Computed values

DFT-PBE run on SnGeSeTe [R3m], neutral Te vacancy (VTe), 28-atom supercell, elemental reference states (remark: doubtful) finished: formation energy = 2.09 eV
DFT-PBE run on Tl, (0001) thin film, t ≈ 14 Å, outermost Tl atoms replaced with Cd finished: mean distance to the nearest neighbour = 3.374 Å, height between the outermost atoms = 10.88 Å, distance from a replaced site to the nearest atom of the rest of the film = 3.336 Å
r²SCAN+rVV10 run on Ge4O2SeTe [Pm] finished: volume = 20.7 Å³/atom
DFT (LDA) run on Pt6SiGe2 [P-6] (remark: doubtful: it includes the strain energy of another functional's geometry) finished: formation energy = -0.42 eV/atom
DFT (LDA) run on CdZn2Se3 [P3m1], Bi at the Se position (BiSe) (next to 3 Cd and 1 Zn), 1/12 substitution finished: lattice constant a = 4.029 Å, lattice constant c = 10.23 Å, mean distance from the doped site to its 4 nearest neighbours = 2.715 Å, change in volume per atom = 2.048 %
DFT-PBE run on RuPdSi4 [R-3m], neutral Si-on-Pd antisite (SiPd), 24-atom supercell, elemental reference states (remark: doubtful: it includes the strain energy of another functional's geometry) finished: formation energy = 1.56 eV
DFT-PBE run on CdZnTe2 [Cm], (010) surface, 11.1 Å film finished: ionization energy = 5.18 eV
DFT (r2SCAN) run on RbWO3 [Pm-3m] finished: lattice constant a = 3.968 Å, density = 8.434 g/cm³, mean distance to the nearest neighbour = 2.148 Å, mean distance from Rb to its 12 nearest neighbours = 2.806 Å